Simulation summary

Compound & Space group & System & Theory & DOS within ~0.4 eV of E$_F$ [states/eV per atom] \\
\hline
intermetallic Sr$_2$Bi$_3$ & Pnna, no. 52 & neutral interstitial O atom, 40-site supercell & SCAN+rVV10 & 0.348 \\